- PuCd₂HgO₆ in #1: r²SCAN+U formation energy -1.62 eV/atom
- TaCu₂F₈ in #164: r²SCAN formation energy -2.52 eV/atom
- SnRh₂Y in #225: r²SCAN formation energy -0.81 eV/atom
- Ca2RhPd in P4/mmm: r²SCAN formation energy -0.47 eV/atom
- AuAg₂Pd in #139: r²SCAN formation energy -0.12 eV/atom
- Au₆CrMg in #123: r²SCAN formation energy -0.22 eV/atom
- Ta₃ScPb₄O₁₃ in #160: r²SCAN formation energy -2.57 eV/atom
- CsDyMgTe3 in Cmcm: r²SCAN+rVV10 formation energy -1.46 eV/atom
- ordered Ta₁.₅Nb₁.₅Ru in #71: r²SCAN formation energy -0.27 eV/atom
- ZnAgRbTe₂ in #67: r²SCAN+rVV10 formation energy -0.61 eV/atom
- MnP4O12 in P21/c: r²SCAN+U formation energy -2.21 eV/atom
- AgNi₄Hf in #216: r²SCAN formation energy -0.32 eV/atom
- Rh₅Ta₄ in #139: r²SCAN formation energy -0.54 eV/atom
- Al₅Ni₃Sc₂ in #36: r²SCAN formation energy -0.61 eV/atom
- TiV2W in P4/mmm: r²SCAN formation energy 0.00 eV/atom
- Ni12IrZn3 in P4/mmm: r²SCAN formation energy -0.08 eV/atom
- Sn₅Ag in #65: r²SCAN formation energy 0.24 eV/atom
- CrRh5Cu2 in I4/mmm: r²SCAN formation energy -0.04 eV/atom
- AlNS₂Cl₆ in #11: r²SCAN+rVV10 formation energy -0.85 eV/atom
- Pd₃NbHf₄ in #123: r²SCAN formation energy -0.46 eV/atom
- Ni3Sb2 in Ibam: r²SCAN formation energy -0.12 eV/atom
- Mo3MnAl2C2 in P3m1: r²SCAN formation energy -0.17 eV/atom
- NaCe3Se4 in Pm-3m: r²SCAN+rVV10 formation energy -2.04 eV/atom
- Cs2RbInCl6 in Pmmn: r²SCAN+rVV10 formation energy -2.03 eV/atom